{"formula": "CH₃F/γ-TiAl(110) (Al-terminated)", "xc": "r2SCAN+rVV10//rev-vdW-DF2", "remark": "the same calculation in rev-vdW-DF2 missed its lab check; the slab's lower magnetic state isn't used", "chemisorption or physisorption energy (negative if bound) [eV]": -0.33, "E_form (ref. CH₄(g), HF(g), H₂(g)) [eV]": 0.87}
{"formula": "SiHF₃(ads) on Si-terminated MoSi₂(112), tetragonal phase", "xc": "optB88-vdW//rev-vdW-DF2", "remark": "the same calculation in rev-vdW-DF2 missed its lab check", "chemisorption or physisorption energy (negative if bound) [eV]": -0.29, "E_form (ref. HF(g), SiH₄(g), H₂(g)) [eV]": -4.36}
{"formula": "SF₆ adsorbed on the clean m-ZrO₂(-111) surface", "case": "intact molecule, surface coverage 0.75 nm^-2", "xc": "ωB97M-V//r2SCAN+rVV10", "remark": "not checked against measurements", "E_slab+ads − E_slab − E_ads,free [eV]": -0.43}
{"formula": "Zr(NMe2)4 adsorbed on bare Si(100), with buckled dimers (p(2×2))", "case": "coverage 0.85 per nm², intact", "xc": "RPBE-D3//r2SCAN+rVV10", "remark": "the same calculation in r2SCAN+rVV10 missed its lab check", "E_slab+ads − E_slab − E_ads,free [eV]": -3.57}
{"formula": "AlMe2Cl adsorbed on hydroxylated monoclinic HfO2(-111), with 2.3 terminal OH and 2.3 bridging OH per nm²", "case": "intact molecule, surface coverage 0.76 nm^-2", "xc": "rev-vdW-DF2//r2SCAN+rVV10", "remark": "not checked against measurements; counts from the monomer, though the vapour can be largely dimers", "E_slab+ads − E_slab − E_ads,free [eV]": -2.07}
{"formula": "Sb(NMe2)3 adsorbed on α-cristobalite SiO2(101) with 4.9 single silanols per nm²", "case": "intact molecule, surface coverage 0.61 nm^-2", "xc": "HSE06-D3//r2SCAN+rVV10", "remark": "the same calculation in r2SCAN+rVV10 missed its lab check; at best metastable, as a reacted form is lower in r2SCAN+rVV10", "E_slab+ads − E_slab − E_ads,free [eV]": -1.18}
{"formula": "Al2Me6 adsorbed on hydroxylated α-Al2O3(0001), with 15.3 bridging OH per nm²", "case": "intact molecule, surface coverage 0.73 nm^-2", "xc": "r2SCAN+rVV10", "remark": "not checked against measurements; partly dissociated, with a bond stretched by over 18%", "E_slab+ads − E_slab − E_ads,free [eV]": -1.37}
{"formula": "MoCl4 adsorbed on Mo/N-terminated β-Mo2N(001)", "xc": "RPBE//rev-vdW-DF2", "remark": "the same calculation in rev-vdW-DF2 missed its lab check", "chemisorption or physisorption energy (negative if bound) [eV]": -3.81, "energy of formation from Mo(s), HCl(g) and H₂(g) [eV]": -4.50}